Simulation summary

Cd4SSeTe2 (R3m)
functional: rev-vdW-DF2
heat of formation: -0.48 eV per atom